DFT results

compound, space group, system, theory, remark, result
(101) α-cristobalite SiO2 bearing 4.9 NH2 groups per nm², -, "etch step (*O)SiF3 + HF(g) + HF(g) → *OH + HF(g) + SiF4(g) (HF breaking the last Si-O back bond, with a second HF as the proton's relay; once the site has reacted with 2 HF), 1.63 nm² cell", rev-vdW-DF2//r²SCAN+rVV10, "r2SCAN+rVV10 missed its lab check on barriers; a higher saddle may lie on the way; a lower path may exist; the surface is metastable, as it has a lower form", transition-state energy (relative to the separated reactants) 0.30 eV; reverse barrier (from the adsorbed products) 1.21 eV
baddeleyite-type hafnium oxide, -, "Si–Sn complex (Si_Hf–Sn_Hf), charge -1, spin 1/2, about C1 symmetry", DFT-HSE06, this charge is never the stable one, net spin on all the Hf atoms 0.05 electrons; net spin on all the O atoms 0.53 electrons; net spin on all the Si atoms 0.01 electrons; net spin on all the Sn atoms 0.42 electrons
(2×1)-reconstructed Si(100) surface with each dimer capped by one NH2 and one H and all NH2 on the same side of the row, -, "band of the antisymmetric N-H stretch of NH2 bonded to Si (2 modes per cell) at the reacting site before the step N-H* + Hf(NEtMe)4 → N-Hf(NEtMe)3* + HNEtMe, 1.2 nm² cell", DFT-PBEsol, -, mean length of the stretching bonds 1.024 Å
Si-Si bond cleavage in SiF3-SiH2F (a cluster model of silicon) by F⁻ in aqueous solution, -, "3 further explicit waters, etchant at 1 mol/L, associative path", ωB97M-V/C-PCM//B3LYP-D4, "this method missed its lab check; no saddle was found, so a constrained structure stands in for it", "Gibbs energy of the first transition state relative to the separated reactants (Si-F forms, 25 °C) 25.6 kJ/mol; Gibbs energy of the third transition state relative to the separated reactants (Si-Si breaks, 25 °C) 32.3 kJ/mol"
"hydroxylated hexagonal La2O3(0001), with 10.0 OH per nm²", -, "reaction O-H* + Ti(NMe2)4 → O-Ti(NMe2)3* + HNMe2 (first ligand exchange), 1.20 nm² cell", HSE06-D3(BJ)//r²SCAN+rVV10, not checked against measurements, "adsorption energy before reaction (negative if bound) -1.54 eV; reaction energy (from the separated reactants to the separated products) -1.92 eV; reaction energy (from the separated reactants to the separated products, at the best site found) -2.17 eV; reaction energy (from the separated reactants to the adsorbed products, before desorption) -2.09 eV; desorption energy of the gaseous product 0.18 eV"
disilicon dinitride oxide, "Cmc21, orthorhombic", "B–F complex (B_Si–F_O), charge -1, spin 1/2, about C1 symmetry, nucleus: B with 3 N at 1.47 to 1.49 Å, part of the defect, 3.5 Å from the atom with the most spin", DFT-HSE06, this charge is never the stable one; in a test radical the isotropic part was over 25% off the all-electron value, principal ¹¹B hyperfine value (smallest in size) 1.36 MHz; principal ¹¹B hyperfine value (middle in size) -1.44 MHz; principal ¹¹B hyperfine value (largest in size) -1.61 MHz; core-polarization part of the isotropic ¹¹B hyperfine coupling -0.09 MHz
gallium arsenide, -, "interstitial Li (Li_i), charge +1, Td symmetry, local vibrational mode: the only one, 3-fold degenerate", RPBE at r²SCAN's lattice, -, "harmonic wavenumber (64-site cell, one k-point) 389 cm-1"